DFT results

When NaKTl2Br4 (Cmmm) is calculated with AM05 (remark: doubtful), the conduction-band effective mass is 0.33 m_0.
We ran TASK on tetragonal Ga5P2Sb3 (I-4m2) and found that its conduction-band effective mass is 0.09 m_0.
We ran r2SCAN meta-GGA on orthorhombic Ca2ZnPAs (Cmc21) and found that its conduction-band effective mass is 0.34 m_0.
When monoclinic MgAgGaTe3 (Cm) is calculated with HLE16, the conduction-band effective mass is 0.20 m_0.
When cubic NaBaHgSb (F-43m) is calculated with mTASK (remark: doubtful), the conduction-band effective mass is 0.24 m_0.
We ran r2SCAN meta-GGA on monoclinic Li2LaBiSe2S2 (P2/m) and found that its conduction-band effective mass is 0.39 m_0.
We ran DFT (PBEsol) on triclinic PbB2ZrSO5 (P1) (remark: doubtful) and found that its conduction-band effective mass is 1.45 m_0.
We ran r²SCAN+D3(BJ)-ATM on rhombohedral Sc2In2Ga3N7 (R3m) and found that its conduction-band effective mass is 0.33 m_0.
We ran rVV10 on VWO5 (P4/n) and found that its conduction-band effective mass is 1.28 m_0.
We ran r²SCAN+D3(BJ) on rhombohedral In2Sb2S3Se3 (R3m) and found that its conduction-band effective mass is 0.27 m_0.
We ran r2SCAN meta-GGA on Ba2YTaO6 (C2/m) (remark: doubtful) and found that its conduction-band effective mass is 0.65 m_0.
We ran r2SCAN meta-GGA on monoclinic AgCdAlTe3 (Cm) and found that its conduction-band effective mass is 0.13 m_0.
We ran r²SCAN+D3(BJ)-ATM on monoclinic BaHfBi2O8 (C2/m) and found that its conduction-band effective mass is 0.31 m_0.
When Ag3AuSe2 (R32) is calculated with vdW-DF3-opt2, the conduction-band effective mass is 0.37 m_0.
We ran DFT (PBEsol) on AgNaSn2I6 (R3) and found that its conduction-band effective mass is 0.44 m_0.
We ran r2SCAN meta-GGA on tetragonal AgGa2AsSe2 (I-4m2) and found that its conduction-band effective mass is 0.06 m_0.
We ran r²SCAN+D3(BJ)-ATM on orthorhombic Ba3SrSSe3 (Pmmm) (remark: doubtful) and found that its conduction-band effective mass is 0.42 m_0.
We ran DFT (PBEsol) on monoclinic KGeH3 (P21/m) and found that its conduction-band effective mass is 0.80 m_0.
When SrS3 (P-421m) is calculated with WC, the conduction-band effective mass is 0.56 m_0.
We ran DFT (PBEsol) on tetragonal AuAlI4 (I-4) and found that its conduction-band effective mass is 0.29 m_0.
We ran r2SCAN meta-GGA on monoclinic Ru4As6BiP (Cm) and found that its conduction-band effective mass is 0.78 m_0.
We ran DFT (PBEsol) on trigonal GaAlAsSb (P3m1) (remark: doubtful: the gap is so narrow that the bands may be inverted) and found that its conduction-band effective mass is 0.11 m_0.
We ran HSE06 hybrid DFT on rhombohedral CdGaSbSe (R3m) and found that its conduction-band effective mass is 0.06 m_0.
We ran mTASK on rhombohedral KInCl2 (R-3m) (remark: doubtful) and found that its conduction-band effective mass is 0.84 m_0.
We ran WC on tetragonal Sr4BaS5 (I4/mmm) and found that its conduction-band effective mass is 0.40 m_0.
We ran TPSS on trigonal MgCd2SSe2 (P3m1) and found that its conduction-band effective mass is 0.21 m_0.
We ran r²SCAN+D4 on trigonal Al6PAs2Sb3 (P3m1) and found that its conduction-band effective mass is 0.18 m_0.
When monoclinic Mg2Si2GeO8 (C2) is calculated with DFT (PBEsol), the conduction-band effective mass is 0.42 m_0.
When monoclinic Na2CdThTe4 (P2/m) is calculated with DFT (PBEsol) (remark: doubtful: two programs disagree under PBEsol), the conduction-band effective mass is 0.68 m_0.
When orthorhombic Cd2Zn3S3Se2 (Imm2) is calculated with r²SCAN+D3(BJ)-ATM, the conduction-band effective mass is 0.15 m_0.
When orthorhombic BaSrBr2I2 (Imma) is calculated with DFT (PBEsol), the conduction-band effective mass is 0.48 m_0.
When monoclinic Li2CdSiS3Te (Cm) is calculated with r2SCAN meta-GGA, the conduction-band effective mass is 0.26 m_0.